Calculated properties

formula; system; functional; remark; shortest Ta–N separation, defect charge +4 [angstrom]
w-AlN; Ta interstitial; r²SCAN; the guest may have taken a host atom's site; 1.97